Simulation summary

## a free-standing (101) film of 8 cation layers cut from non-polar orthorhombic (Pbcn) Hf0.5Zr0.5O2, indexed on a 4.9 × 5.7 × 5.2 Å cell, Hf and Zr in alternate planes, with 2 H2O taken up on each face per 41 Å² cell
r2SCAN+rVV10 results
remark: not checked against measurements; it may have no barrier to the lower form; only metastable
tensile (+) or compressive (−) surface stress along the cell's 5.69 Å axis: 3.05 N/m
surface stress in the in-plane direction orthogonal to the 5.69 Å edge of the surface cell (positive values tensile): 1.00 N/m
surface shear stress magnitude along the 5.69 Å cell vector: 1.12 N/m